DFT results

Crystal, Symmetry, System, Theory, Remark, Result
perovskite SrZrO3, -, "(001) film at -2% biaxial strain, space group P21/m, pseudocubic axes a ≤ b, single domain at 0 K and fixed strain", DFT (PBEsol), not checked against measurements, mean static dielectric constant ε0 35.5; static relative permittivity along the film normal 46.9; εa(0) 27.9; static κ along the b axis 31.7; static dielectric constant along c 46.9
alpha-Ti, P63/mmc, substitutional Ag impurity (Ag_Ti), DFT (PBEsol), this method missed its lab check, "lowest principal value of the force dipole tensor (positive when it dilates the crystal) -1.0 eV; median of the three elastic dipole tensor eigenvalues (positive when the crystal tends to expand) -1.0 eV; elastic dipole tensor, max. principal value (> 0 for expansion) 0.7 eV"
the reaction CHCHCCHCHC* → CCHCHCCHC* + H* on Co(0001), -, -, RPBE//rev-vdW-DF2, not checked against measurements, ΔE_rxn (species adsorbed separately) 0.08 eV
Mo, Im-3m, off-center C on Mo's site, RPBE, not checked against measurements, defect formation energy relative to the lowest-energy C site 1.27 eV
bare Cu(111), -, "reaction HfCp(NMe2)3 → Hf(C5H5)(NMe2)2* + NMe2* (HfCp(NMe2)3 = (cyclopentadienyl)tris(dimethylamido)hafnium) at a full inhibitor layer of hexafluoroacetylacetone (enol) (bound by Hhfac → C5HO2F6* + ½ H2; 2.7 per nm²), less one molecule per cell,, 1.48 nm² cell", r²SCAN+rVV10, "not checked against measurements; an unconfirmed saddle; the inhibitors move aside, over an unknown barrier", "transition-state energy relative to the separated reactants 0.24 eV; energy barrier with respect to the adsorbed state 1.49 eV; shift of the transition-state energy by the inhibitor, inhibited less uninhibited surface, each at its best site 1.02 eV"
"Cl–Ta pair (neutral atoms, isolated)", -, "lowest state identified, atoms colliding head-on, vs. initial relative kinetic energy", scalar-relativistic MP2, "not checked against measurements; lacks spin-orbit coupling, which matters here; less sure, as one determinant describes the pair poorly", apsis of the collision at 1 eV 1.705 angstrom; apsis of the collision at 3 eV 1.646 angstrom
alpha-quartz SiO2, -, "vanadium atom occupying a Si lattice site, charge 0, spin 1/2, about C2 symmetry, nucleus: Si with 4 O at 1.61 to 1.62 Å, 3.14 Å from the atom with the most spin, mean of 2 alike", r²SCAN on HSE06 geometries, the isotropic part lacks core polarization, isotropic hyperfine interaction with the ²⁹Si nucleus -17.2 MHz; ²⁹Si anisotropic HFCC A_aniso (A∥ = A_iso + 2A_aniso) -1.36 MHz
monoclinic ZrO2, -, "H-C pair (H_i–C_O), charge +1, at a 3-fold site of O, C1 symmetry, local vibrational mode: the 2nd highest of 3, a bend or wag of H across its bond to C", DFT (r2SCAN), -, harmonic frequency 1373 cm⁻¹; ω_harm (defect H → D) 1024 cm⁻¹; ω_harm (¹²C → ¹³C at the defect's C) 1370 cm⁻¹; harmonic LVM frequency with one ¹⁶O located 1.50 Å from the defect C replaced by ¹⁸O 1370 cm⁻¹
wurtzite GaN doped with 4.17% B on the cation sites, -, "Ga46B2N48 SQS (one configuration), (0001) film strained biaxially by +2%, homogeneous +P to -P or reverse switching through the layered hexagonal structure", DFT (PBEsol), the same calculation in r2SCAN+rVV10 missed its lab check; real films switch at far lower fields, "intrinsic coercive field from max. dE/dP along the path, forward switching 36.6 MV/cm; intrinsic Ec from the steepest slope of the path (backward) 36.6 MV/cm"
WC, P-6m2, "free-standing 1.77 nm thick (10-10) film, 14 atomic layers, unlike faces with the top one C-terminated", RPBE on rescaled r²SCAN geometries, functionals differ widely on its moments, DOS at EF 0.322 states/(eV atom)
gas-phase dissociative ionization e⁻ + GaCl3(thf) → GaCl2(thf) + Cl⁺ + 2 e⁻, -, thf: tetrahydrofuran, PBE0-D3(BJ)//ωB97X-D3(BJ), not checked against measurements, thermodynamic energy threshold E_thr at 0 K 17.39 eV
amorphous In-Ga oxide (In:Ga = 1:1), -, "O atom (bonded to 1 In and 2 Ga; to 2 In and 2 Ga without the defect; 1.91 Å from the defect) at an O vacancy (charge +2; the missing O was bonded to 1 In and 2 Ga; nearest metals Ga at 2.3 Å, Ga at 2.3 Å, Ga at 2.6 Å, Ga at 2.8 Å and In at 3.1 Å)", DFT (r2SCAN), "not checked against measurements; a learned potential made the glass; without the cell's charged background, about 0.2 eV higher per unit of positive charge; with the core hole its sign may differ", initial-state O 1s core-level shift (CLS) from the mean O binding energy in the defect-free film 0.31 eV; initial-state O 1s core-level binding energy shift relative to the same atom in the defect-free structure 0.07 eV
bare Ru(0001), -, "reaction HfCp(NMe2)3 → C11H22HfN3* + H* (by C-H scission; HfCp(NMe2)3 = (cyclopentadienyl)tris(dimethylamido)hafnium) at a full inhibitor layer of methanesulfonic acid (bound by MeSO3H → CH3SO3* + ½ H2; 5.7 per nm²), 1.57 nm² cell, gas at 10 Pa", transition-state theory on r²SCAN+rVV10, "not checked against measurements; a higher saddle may lie on the way; a product has no bond to the surface, and might desorb; an inhibitor lifts off the surface, over an unknown barrier; includes a rearrangement of the surface; the inhibitors move aside, over an unknown barrier; with estimated vibrations", log10 of the reverse rate constant in s⁻¹ at 250 °C 3.4
gas-phase reaction Si(NHEt)(NMe2)3 → SiH(NMe2)3 + HN=CHMe, -, -, transition-state theory on r²SCAN-D4//PBE0-D3(BJ), not checked against measurements, "log10 of the first-order rate coefficient at the high-pressure limit, in s⁻¹, at 200 °C -20.5; log10 of the first-order rate coefficient at the high-pressure limit, in s⁻¹, at 300 °C -14.6; log10 of the first-order rate coefficient at the high-pressure limit, in s⁻¹, at 400 °C -10.5"
supported Pd_6 cluster on hydroxylated α-Al2O3(0001) at a bridging-OH density of 15.3 nm⁻², -, "lowest-energy geometry found, no chemical reaction with the support", HSE06+D3(BJ)//r²SCAN+rVV10, the same calculation in r2SCAN+rVV10 missed its lab check, "Eb/n relative to isolated gas-phase atoms (positive = bound) 1.99 eV; E_4 + E_2 − EN (adsorbed clusters, N the total number of atoms) 2.07 eV"
pristine rutile TiO2(110) after substitution of 2 F for each of 2.6 O/nm², -, "reaction O(surface) + 2 HF(g) → 2 F(surface) + H2O(g), 1.15 nm² supercell", RPBE//r²SCAN+rVV10, not checked against measurements; sensitive to the slab's thickness, mean differential reaction energy over the range from zero to this coverage -1.28 eV; ΔEr averaged over the coverage interval starting at 1.7 nm⁻² and ending at this coverage -0.96 eV
180° DW on (11-20) in wurtzite-type Al0.333Sc0.333Ga0.333N, -, "armchair-type inversion domain boundary, one disorder realization with 240 sites", HSE06 on r²SCAN+rVV10 geometries, not checked against measurements, "domain-wall energy 202 mJ/m²; mean domain-wall motion barrier (rigid planar wall, one step) 198 mJ/m²"
amorphous HfO2, -, "one N2 molecule, at one cell's bottleneck, in a ring of 4 Hf and 4 O atoms, centred 1.88 Å from the nearest atom of the undisturbed glass, closest contact N to O 2.24 Å", r²SCAN on r²SCAN+rVV10 geometries, "not checked against measurements; a learned potential made the glass; bonds of the glass change; for the intact gas, which may also react with the glass; a lower path may be missing", "bottleneck energy of the easiest permeation path through the glass, relative to the permeant in vacuum 4.44 eV; migration energy Em (deepest site to the peak of the lowest-barrier path across the glass) 2.71 eV"
"N_Al in γ-TiAl(110) (Al termination, depth 5.5 Å)", -, "Miller indices refer to the four-atom cell, N relaxes away from the lattice site", rev-vdW-DF2, -, vertical offset of N above the highest atoms of the clean substrate -5.52 angstrom; N offset from the lattice site 2.16 angstrom; r(N–nearest Al) 1.97 angstrom; r(N–nearest Ti) 2.01 angstrom; QTAIM charge of N -1.91 e; maximum host-atom displacement 0.07 angstrom
single Mo vacancy in suspended monolayer 2H-MoS2 subjected to 4% equibiaxial tension, -, -, hybrid DFT (HSE06), a charge is only barely stable; such values missed their lab check, charge-state transition level (+/0) referenced to the VBM 0.03 eV; charge-state transition level (+/0) under the CBM 1.25 eV; (+1/0) charge transition level relative to the vacuum level -6.12 eV
gaseous FeI⁺, -, "quintet, cation of: iron monoiodide", ωB97X-D3(BJ), -, Hirshfeld charge on Fe 0.86 e; Hirshfeld charge on I 0.14 e; Hirshfeld spin density on Fe 3.67; Hirshfeld spin density on I 0.33
gaseous Te(tBu)Cl, -, -, PBE0-D3(BJ), -, "d(Te-C), centre to ligand 2.180 angstrom; d(Te-Cl), centre to ligand 2.341 angstrom; IAO partial charge of the central Te atom 0.38 e; QTAIM atomic charge q(Te) at the central atom 0.58 e"
amorphous In-Ga-Zn oxide (In:Ga:Zn = 1:2:1), -, "In atom (bonded to 5 O; 3.50 Å from the defect) at an O vacancy holding one H (charge -1; as H on metal; the missing O was bonded to 3 In and 1 Ga; nearest metals Ga at 2.3 Å, In at 2.3 Å, In at 2.4 Å, In at 2.5 Å and Zn at 3.1 Å)", DFT (r2SCAN), "such values missed their lab check, which had only other elements; a learned potential made the glass; it may ionize in a larger cell; metals trap two of the electrons, and in HSE06 such forms are almost never as stable as charge +1; includes a lasting rearrangement of the glass; the sign means little, as η is near 1", C_Q(¹¹⁵In) 168 MHz; ηQ 0.94
non-crystalline In–Ga–Zn oxide with [In]:[Ga]:[Zn] = 2:2:1, -, "In atom (bonded to 6 O; 2.87 Å from the defect) at interstitial H (charge +1; as a hydroxyl; nearest metals Ga at 2.4 Å, Zn at 2.6 Å, In at 2.7 Å, Ga at 2.8 Å and In at 2.9 Å)", LAK on r²SCAN geometries, "such values missed their lab check, which had only other elements; a learned potential made the glass", C_Q(¹¹⁵In) -151 MHz
oxygen vacancy close to the interface between amorphous Al2O3 and (-201) β-Ga2O3, -, "1.9 Å from interface 2 in a-Al2O3, coordinated by 3 Al", DFT (r2SCAN), one site in one model; a lower structure may be missing; the same calculation in HSE06 missed its lab check, effective Hubbard correlation energy U of the defect at charge +1 -1.21 eV
a-In2O3, -, "O atom (bonded to 3 In; 3.91 Å from the defect) at interstitial H (charge -1; as a hydroxyl; nearest metals In at 2.6 Å, In at 2.6 Å, In at 2.8 Å, In at 2.9 Å and In at 3.0 Å)", DFT (r2SCAN), "such values missed their lab check; a learned potential made the glass; it may ionize in a larger cell; metals trap two of the electrons, and in HSE06 such forms are almost never as stable as charge +1; includes a lasting rearrangement of the glass", C_Q(¹⁷O) 4.95 MHz; ηQ 0.65
SiMe3Cl adsorbed on bare Al(111), -, "coverage 0.91 per nm², intact", rev-vdW-DF2, the same calculation in r2SCAN+rVV10 missed its lab check, E_ads (negative for stable adsorption) -0.40 eV
"threefold-coordinated C atom with one dangling bond and three Si neighbours, near the interface between SiO2 and the polar (0001) and (000-1) faces of 4H-SiC (model no. 2)", -, "0.8 Å into the 4H-SiC from interface 2, the C face, (000-1), of 4H-SiC against SiO2, total charge 0, reaction: C• + H2 → C-H + H", DFT (r2SCAN), one path at one site in one model; only H's modes are counted; the same calculation in HSE06 missed its lab check, "zero-point vibrational energy (ZPVE) correction to the forward barrier height, with H -0.027 eV; ΔZPE of the forward barrier for D -0.019 eV; zero-point vibrational energy correction to the reverse activation barrier, ordinary hydrogen (¹H) -0.008 eV; zero-point correction to the reverse barrier with deuterium -0.006 eV; ZPE correction to ΔE_rxn with ordinary hydrogen (protium) -0.019 eV; ΔZPE of reaction for D -0.013 eV"
surface reaction RhO(Me-amd)(ads) → Rh(Me-amd)(ads) + O(ads) on Rh(111), -, "Me-amd: N,N'-dimethylacetamidinate", rev-vdW-DF2, -, "breaking Rh-O bond distance at the TS 2.60 angstrom; absolute value of the transition-state imaginary frequency, frozen slab 206 cm⁻¹; net QTAIM charge on the adsorbate in the transition state -0.79 e; ZPVE correction to the forward barrier height 0.01 eV"
gaseous MnMe(CO), -, name: carbonyl(methyl)manganese, B2GP-PLYP-D3(BJ)//ωB97X-D3(BJ), not checked against measurements; spin-contaminated; a structure keeps a stray imaginary mode, VIE 6.74 eV; first adiabatic ionization energy 6.17 eV; vertical electron affinity 0.54 eV; electron affinity E(optimized neutral) − E(optimized anion) 0.58 eV
cubic AlSb, -, W interstitial (W_i), hybrid DFT (HSE06), a lower state may be missing; a charge may not be stable; this method missed its lab check, highest stable charge q 2 e
monoclinic (P21/c) Hf0.5Zr0.5O2 with Ga on 6.25% of the cation sites and compensating vacancies on 1.56% of the O sites, -, "stress-free, one quasi-random Hf15Zr15Ga2O63 cell", DFT-LDA, not checked against measurements, "pseudocubic lattice parameter, shortest axis 5.068 angstrom; pseudocubic lattice parameter bpc, with apc ≤ bpc ≤ cpc 5.130 angstrom; long-axis lattice parameter of the pseudocubic cell 5.233 angstrom"